DFT results

Formula, Case, Method, Remark, ¹¹⁵In Fermi contact hyperfine coupling [MHz], ¹¹⁵In hyperfine interaction along the principal axis of weakest coupling [MHz], ¹¹⁵In HFCC (intermediate-magnitude principal component) [MHz], A_max(¹¹⁵In) (hyperfine principal value of largest magnitude) [MHz]
low-density amorphous InGaZnO4 (5.53 g/cm³), "In atom (neighbours O at 2.05, 2.05, 2.09, 2.13 and 2.46 Å; nearest metal In at 3.28 Å; 4.41 Å from the defect) at interstitial H (charge 0; as H on metal; nearest metals Zn at 1.8 Å, In at 2.2 Å, In at 3.0 Å, Zn at 3.1 Å and Zn at 3.3 Å)", LAK on r2SCAN geometries, a learned potential made the glass; the structure isn't a minimum in HSE06; the isotropic part lacks core polarization; this form is never the stable one in HSE06, -78.1, -72.5, -80.1, -81.7